Computed values

crystal & symmetry & method & result \\
\hline
C$_{20}$H$_{19}$NO$_4$S & #1 & HSE06 & calculated least direct gap 3.38 eV; calculated band gap with spin-orbit coupling 3.36 eV \\
GaSbO4 & I41md & r2SCAN & formation energy -1.80 eV per atom \\
MgPd4In3 & I4/mmm & r2SCAN & mean Bader basin volume (Mg) 5.7 Å³; mean Bader basin volume (Pd) 20.2 Å³; mean Bader basin volume (In) 16.6 Å³ \\
Eu$_6$UO$_{12}$ & #148 & r2SCAN & energy above hull 0.0 meV/atom; cohesive energy 6.06 eV/atom; density 7.89 g/cm³; formation energy with spin-orbit coupling -3.322 eV/atom \\
HfOsAs & #189 & r2SCAN & permittivity at 633 nm (ε1) 12; permittivity at 633 nm (ε2) 18 \\
SrAg$_3$Al & #63 & r2SCAN & absorption of a small sphere in water (400 to 700 nm) 27 μm²/μm³; absorption of a small sphere in water (700 to 1350 nm) 3.8 μm²/μm³ \\
ordered RbI$_{0.2}$Br$_{0.8}$ & #71 & r2SCAN+rVV10 & field gradient Vzz (I) 2.68 ×10²¹ V/m²; field gradient's asymmetry (I) 0.44; quadrupole coupling size (I) 44.6 MHz; highest NQR line (I) 12.9 MHz \\
Sr$_2$MgPd$_3$Sn$_4$ & #115 & r2SCAN & shear modulus 23.6 GPa; Young's modulus 63.7 GPa; Poisson ratio 0.35; density 6.87 g/cm³; hydrostatic bulk modulus 69.3 GPa; universal anisotropy index 0.27 \\
K$_2$ThP$_2$ & #164 & r2SCAN+rVV10 & volume 29.4 Å³ per atom \\
La$_2$Ni$_5$Cu$_{12}$ & #166 & r2SCAN & plasma frequency 3.02 eV; rms Fermi velocity 3.29 ×10⁵ m/s; resistivity times mean free path 19.7 ×10⁻¹⁶ Ω m²; lowest plasma frequency 2.90 eV; highest plasma frequency 3.25 eV; resistivity times mean free path along best axis 17.2 ×10⁻¹⁶ Ω m² \\
TiTaB4 & Immm & r2SCAN & width of hyperbolic range 0.00 eV; mean interband ε2 from 800 to 2500 nm 24 \\
CuAuSn & #139 & r2SCAN & shear modulus 34.2 GPa; Young's modulus 92.4 GPa; Poisson ratio 0.35; density 11.6 g/cm³; hydrostatic bulk modulus 103 GPa; universal anisotropy index 0.06 \\
Ba$_{12}$Rh$_2$Ag$_5$ & #12 & r2SCAN & formation energy -0.20 eV per atom \\
V$_{10}$Ge$_6$N & #162 & r2SCAN & nearest neighbours (V–N) 2.05 Å; nearest neighbours (V–V) 2.45 Å; nearest neighbours (V–Ge) 2.53 Å \\
MgTiPt$_2$Bi$_2$ & #122 & r2SCAN & absorption of a small sphere in water (400 to 700 nm) 10 μm²/μm³; absorption of a small sphere in water (700 to 1350 nm) 2.9 μm²/μm³ \\
TbRh3C & Pm-3m & r2SCAN & nearest neighbours (Rh–C) 2.08 Å; nearest neighbours (Tb–Rh) 2.94 Å \\